Calculated properties

r²SCAN run on B4CaPd12 (space group No. 204) finished: average Bader volume of Ca = 11.2 Å³, average Bader volume of Pd = 17.0 Å³, average Bader volume of B = 6.5 Å³
r²SCAN run on AlGa12Y2 (space group No. 125) finished: average Bader volume of Y = 16.9 Å³, average Bader volume of Ga = 19.9 Å³, average Bader volume of Al = 11.4 Å³
r²SCAN run on O12ThTl2U3 (space group No. 166) finished: average Bader volume of Tl = 37.6 Å³, average Bader volume of Th = 18.8 Å³, average Bader volume of U = 14.4 Å³, average Bader volume of O = 17.3 Å³
r²SCAN run on Dy2Pt9Ge3 (space group C2/c) finished: average Bader volume of Dy = 14.2 Å³, average Bader volume of Pt = 18.8 Å³, average Bader volume of Ge = 12.0 Å³
r²SCAN run on Ag4Mg (space group No. 71) finished: average Bader volume of Mg = 6.3 Å³, average Bader volume of Ag = 20.3 Å³
r²SCAN run on AgAu3Ca2 (space group No. 8) finished: average Bader volume of Ca = 14.1 Å³, average Bader volume of Ag = 23.3 Å³, average Bader volume of Au = 27.7 Å³
r²SCAN run on NaPtRbS2 (space group No. 36) finished: average Bader volume of Rb = 24.9 Å³, average Bader volume of Na = 10.9 Å³, average Bader volume of Pt = 25.0 Å³, average Bader volume of S = 29.5 Å³
r²SCAN run on AsS4Y5 (space group No. 71) finished: average Bader volume of Y = 15.4 Å³, average Bader volume of As = 31.6 Å³, average Bader volume of S = 27.5 Å³
r2SCAN+U+rVV10 run on CuSeO4·5H2O (space group No. 2) finished: average Bader volume of Cu = 9.2 Å³, average Bader volume of H = 1.7 Å³, average Bader volume of Se = 8.5 Å³, average Bader volume of O = 16.5 Å³
r2SCAN+U+rVV10 run on Au2CuF8 (space group No. 2) finished: average Bader volume of Cu = 9.2 Å³, average Bader volume of Au = 16.2 Å³, average Bader volume of F = 12.9 Å³
r2SCAN+rVV10 run on HfZrSe4 (space group C2/m) finished: average Bader volume of Hf = 13.1 Å³, average Bader volume of Zr = 13.2 Å³, average Bader volume of Se = 32.6 Å³
r²SCAN run on Al3Ca2CuPt4 (space group No. 115) finished: average Bader volume of Ca = 13.2 Å³, average Bader volume of Pt = 29.8 Å³, average Bader volume of Cu = 14.1 Å³, average Bader volume of Al = 7.2 Å³
r²SCAN run on antiperovskite CCo3Sn finished: average Bader volume of Co = 10.5 Å³, average Bader volume of Sn = 16.2 Å³, average Bader volume of C = 8.3 Å³
r²SCAN run on Ba3N6SrTc2 (space group No. 164) finished: average Bader volume of Ba = 27.6 Å³, average Bader volume of Sr = 16.9 Å³, average Bader volume of Tc = 21.8 Å³, average Bader volume of N = 19.0 Å³
r²SCAN run on Cu3Ga5Y2 (space group No. 115) finished: average Bader volume of Y = 16.2 Å³, average Bader volume of Cu = 15.8 Å³, average Bader volume of Ga = 18.5 Å³
r2SCAN+rVV10 run on C14H14BrNO5 (space group No. 4) finished: average Bader volume of C = 8.3 Å³, average Bader volume of H = 6.0 Å³, average Bader volume of O = 15.6 Å³, average Bader volume of N = 6.6 Å³, average Bader volume of Br = 35.3 Å³
r²SCAN run on Ag4Sc5Zr (space group No. 123) finished: average Bader volume of Sc = 12.7 Å³, average Bader volume of Zr = 32.3 Å³, average Bader volume of Ag = 27.7 Å³
r²SCAN run on KS8V5 (space group No. 8) finished: average Bader volume of K = 20.0 Å³, average Bader volume of V = 9.5 Å³, average Bader volume of S = 23.6 Å³
r²SCAN run on CFe6Ge2 (space group No. 123) finished: average Bader volume of Fe = 10.8 Å³, average Bader volume of Ge = 15.8 Å³, average Bader volume of C = 8.9 Å³
r²SCAN run on CaF7TlZr (space group No. 63) finished: average Bader volume of Tl = 31.4 Å³, average Bader volume of Ca = 11.3 Å³, average Bader volume of Zr = 9.5 Å³, average Bader volume of F = 15.6 Å³
r²SCAN run on AlMg2Pt3 (space group No. 65) finished: average Bader volume of Mg = 5.2 Å³, average Bader volume of Pt = 25.0 Å³, average Bader volume of Al = 5.0 Å³
r²SCAN run on Fe2La3Ru4 (space group No. 2) finished: average Bader volume of La = 19.7 Å³, average Bader volume of Fe = 14.3 Å³, average Bader volume of Ru = 19.9 Å³
r²SCAN run on SrAlOsO6 (space group P312) finished: average Bader volume of Sr = 17.6 Å³, average Bader volume of Al = 3.1 Å³, average Bader volume of Os = 9.5 Å³, average Bader volume of O = 14.6 Å³
r²SCAN run on Mn8WZr3 (space group No. 1) finished: average Bader volume of Zr = 15.3 Å³, average Bader volume of W = 21.9 Å³, average Bader volume of Mn = 15.2 Å³
r2SCAN+rVV10 run on Se2Zr (space group No. 187) finished: average Bader volume of Zr = 13.6 Å³, average Bader volume of Se = 32.0 Å³
r²SCAN run on tetragonal F4LiLu finished: average Bader volume of Li = 3.0 Å³, average Bader volume of Lu = 11.1 Å³, average Bader volume of F = 13.6 Å³
r²SCAN run on MoO36W11 (space group No. 47) finished: average Bader volume of W = 8.6 Å³, average Bader volume of Mo = 8.5 Å³, average Bader volume of O = 14.5 Å³
r2SCAN+U run on Cl5KPu (space group No. 15) finished: average Bader volume of K = 22.3 Å³, average Bader volume of Pu = 18.2 Å³, average Bader volume of Cl = 35.5 Å³
r²SCAN run on Pd6TiZn5 (space group No. 10) finished: average Bader volume of Ti = 9.5 Å³, average Bader volume of Pd = 17.1 Å³, average Bader volume of Zn = 11.6 Å³
r²SCAN run on Ag3VCl2F6 (space group C2/m) finished: average Bader volume of Ag = 20.2 Å³, average Bader volume of V = 5.8 Å³, average Bader volume of Cl = 26.3 Å³, average Bader volume of F = 13.6 Å³
r²SCAN run on C2Mo2Ti (space group No. 15) finished: average Bader volume of Ti = 9.0 Å³, average Bader volume of Mo = 14.5 Å³, average Bader volume of C = 10.2 Å³
r²SCAN run on KHC4O4Cl2 (space group P1) finished: average Bader volume of K = 20.4 Å³, average Bader volume of H = 1.2 Å³, average Bader volume of C = 6.9 Å³, average Bader volume of O = 16.6 Å³, average Bader volume of Cl = 29.3 Å³